DFT results

Ca2CuIn3 in Cm, monoclinic
functional: r²SCAN
shortest Cu–In bond length: 2.66 Å
shortest Ca–In bond length: 3.24 Å

RbCo2Se3 in Cmcm, orthorhombic
functional: HSE
calculated E_g: 0.0 eV

Y3TiPt12 in P4/mmm, tetragonal
functional: r²SCAN
V_zz at the Ti nucleus: -1.04 ×10²¹ V/m²
Ti-site field-gradient asymmetry parameter: 0.00
Ti quadrupolar coupling constant C_Q (absolute value): 6.21 MHz
highest-frequency Ti NQR line: 1.33 MHz

CaNiCu in Imma, orthorhombic
functional: r²SCAN
elastic constant C11: 129 GPa
elastic constant C12: 55.3 GPa
elastic constant C13: 74.7 GPa
elastic constant C22: 148 GPa
elastic constant C23: 63.3 GPa
elastic constant C33: 126 GPa

Ag3CrS4 in Pmn2_1, orthorhombic
functional: r²SCAN
calculated full band gap of the gapped spin channel: 1.49 eV

KTlCu2Br4 in I222, orthorhombic
functional: r²SCAN shifted to the HSE06 gap+SOC
optical absorption edge at 1 μm⁻¹ (direct transitions only): 3.52 eV
calculated energy difference ΔE (absorption onset minus band gap): 0.33 eV
optical absorption edge at 10 μm⁻¹ (direct transitions only): 3.80 eV
linear absorption coefficient (direct transitions, 589 nm): 0.00 per μm
ideal solar cell efficiency for a 0.5 μm thick absorber with direct absorption only: 1.6 %

LaPtAuSi2 in P4/nmm, tetragonal
functional: r²SCAN
modulus of rigidity (G): 64.4 GPa
Young modulus: 167 GPa
Poisson's ratio: 0.30
ρ: 10.3 g/cm³
bulk modulus: 137 GPa
elastic anisotropy (universal index): 0.21

Cs2Li2PuO4 in C2/m, monoclinic
functional: r²SCAN+U
shortest Li–O bond length: 1.99 Å
shortest Pu–O bond length: 2.22 Å
shortest Cs–O bond length: 3.06 Å

BiAu3O6 in C2/m, monoclinic
functional: HSE
calculated E_g: 1.4 eV

C20H22CuO4 in P-1, triclinic
functional: r²SCAN+rVV10
V_zz at the Cu nucleus: -6.11 ×10²¹ V/m²
Cu-site field-gradient asymmetry parameter: 0.87
Cu quadrupolar coupling constant C_Q (absolute value): 32.5 MHz
highest-frequency Cu NQR line: 18.2 MHz

C18H32CuN2O8P2 in P-1, triclinic
functional: r²SCAN+rVV10
bandgap pressure coefficient α_P: -57.9 meV/GPa
calculated volume deformation potential of the band gap a_V: 0.91 eV
calculated direct band gap deformation potential ∂E_g,dir/∂ln V: 0.98 eV
bulk modulus: 15.7 GPa

Zr4In2BN in P-3m1, trigonal
functional: r²SCAN
V_zz at the In nucleus: -26.5 ×10²¹ V/m²
In-site field-gradient asymmetry parameter: 0.00
In quadrupolar coupling constant C_Q (absolute value): 495 MHz
highest-frequency In NQR line: 82.4 MHz
V_zz at the B nucleus: 0.19 ×10²¹ V/m²
B-site field-gradient asymmetry parameter: 0.00